Simulation summary

Compound & Space group & Case & Theory & Remark & Result \\
\hline
acetylacetone (enol) adsorbed on fluorinated wurtzite ZnO(10-10), with 11.9 F per nm² & - & not dissociated, surface concentration 0.75E14 cm-2 & r²SCAN+rVV10 & the surface is metastable, as it has a lower form; at best metastable, as a reacted form is lower in r2SCAN+rVV10; a bond of the surface opens & energy cost of deforming the surface to its adsorbed geometry 0.74 eV; energy cost of distorting the adsorbate from its free geometry to its adsorbed geometry 0.10 eV; interaction energy of the deformed adsorbate and surface -2.15 eV; nonlocal dispersion contribution to the adsorption energy -0.37 eV \\
bare Cu(100) & - & ordered monolayer of the phosphonic acid C12H27O3P (R-PO(OH)2 → RPO3* + H2, R = dodecyl) & optB88-vdW on rev-vdW-DF2 geometries & this kind of calculation missed its lab check & molecular areal density of lowest energy per molecule (candidates 3.94, 4.51 and 5.26) 3.94 molecules/nm² \\
the aqueous equilibrium [Ta(OH)3(H2O)3]²⁺ ⇌ [Ta(OH)4(H2O)2]⁺ + H⁺ & - & - & ωB97M-V/SMD//B3LYP-D4 with 12 explicit outer waters & this method missed its lab check; the method's mean absolute error on like measurements is 1.6 log units & pK_a at 25 °C 0.1; standard Gibbs energy of reaction (ΔrG°) at 25 °C 0.6 kJ mol⁻¹ \\
reaction HfF4(NH3)(g) + e⁻ → HfF3(NH3)(g) + F⁻(g) & - & - & B2GP-PLYP-D3(BJ)//ωB97X-D3(BJ) & not checked against measurements & thermodynamic threshold energy at 0 K 3.70 eV \\
gas-phase dissociative ionization e⁻ + InMe2(GeH3) → InMe(GeH3)⁺ + CH3 + 2 e⁻ & - & - & r²SCAN-D4//ωB97X-D3(BJ) & not checked against measurements & thermodynamic threshold energy at 0 K 8.41 eV \\
unmodified ruthenium (0001) & - & ordered monolayer of the sulfonic acid C18H38O3S (R-SO3H → RSO3* + ½ H2, R = octadecyl), molecules packed at 4.54 per nm², 2 to a cell & rev-vdW-DF2 & - & number of gauche defects in the tails 0 per cell; average number of molecule–surface bonds 3 per molecule; mean bond length between adsorbate O and surface Ru 2.21 angstrom \\
indium gallium oxide (amorphous, 1 In per 1 Ga) & - & O atom (bonded to 3 In; 3.16 Å from the defect) at an O vacancy holding one H (charge -1; as H on metal; the missing O was bonded to 1 In and 2 Ga; nearest metals Ga at 1.9 Å, Ga at 2.1 Å, In at 2.2 Å, In at 3.5 Å and Ga at 3.7 Å) & DFT-r2SCAN & such values missed their lab check; a learned potential made the glass; metals trap two of the electrons, and in HSE06 such forms are almost never as stable as charge +1 & ¹⁷O quadrupole coupling constant (C_Q) 4.65 MHz; asymmetry parameter of the nuclear quadrupole interaction 0.56 \\
a-InGaZnO4 model prepared by cooling at 3 K/ps & - & Zn atom (bonded to 4 O; 3.95 Å from the defect) at an O vacancy (charge 0; the missing O was bonded to 2 In and 1 Ga; nearest metals Ga at 1.5 Å, In at 1.8 Å, In at 2.4 Å, Zn at 3.2 Å and Zn at 3.2 Å) & DFT-r2SCAN & not checked against measurements; a learned potential made the glass; with the core hole its sign may differ & initial-state Zn 1s core-level binding energy shift relative to the Zn average in the defect-free film 0.46 eV; initial-state Zn 1s core-level binding energy shift relative to the same atom in the defect-free structure 0.00 eV \\
missing O atom with H added, near the boundary of amorphous Al2O3 on amorphous InGaZnO4 & - & a-InGaZnO4 side of interface 2, d = 6.6 Å & DFT-HSE06 & one site in one model; a lower structure may be missing; the passivant doesn't stay bonded at the defect; includes a wider rearrangement of the stack; not checked against measurements & reaction energy for defect passivation using H2 molecules as source or sink of atoms, Fermi level at the middle of the amorphous InGaZnO4 band gap (exothermic negative) -1.99 eV \\
wurtzite GaN & P6_3mc & manganese dopant on a gallium site adjacent to interstitial hydrogen, charge +1, Cs symmetry, local vibrational mode: the 2nd highest of 4, a bend or wag of H across its bond to N & DFT-r2SCAN & may lie within the host's longitudinal optical band & fractional contribution of the defect's hydrogen atom to the kinetic energy of the mode 0.52; normalized kinetic energy distribution (KED) weight in the mode for a neighboring N atom 1.02 Å away from the defect's H 0.24; mode kinetic energy fraction on the larger contributor of 2 nearby N atoms 0.04; normalised kinetic energy distribution (KED) weight of the N atom contributing less to the mode out of 2 nearby 0.03; tilt of the defect H atom's oscillation direction away from the c-axis 84 ° \\
indium zinc oxide (amorphous, 2 In per 1 Zn) & - & O atom (bonded to 3 In and 1 Zn at 1.99 to 2.37 Å), defect-free, melt-quenched sample 1 & LAK on r²SCAN geometries & such values missed their lab check; a learned potential made the glass & ¹⁷O quadrupole coupling constant (C_Q) -1.68 MHz \\
H-Ge(110) surface with each top Ge atom singly terminated & - & etch step (*Ge)(*GeH)2GeH + HF(g) + HF(g) → (*Ge)(*GeH)2GeF + HF(g) + H2(g) (HF replacing H, with a second HF as the proton's relay), in-plane cell area of 1.36 nm² & r²SCAN+rVV10 & - & barrier ZPE correction (referenced to the adsorbed initial state) -0.11 eV; ΔE_ZPE of the transition state vs. separated reactants 0.01 eV; zero-point vibrational energy (ZPVE) correction to the coadsorption energy of the two unreacted molecules 0.12 eV; ZPE contribution to the overall reaction energy (reactants and products both separated) -0.12 eV \\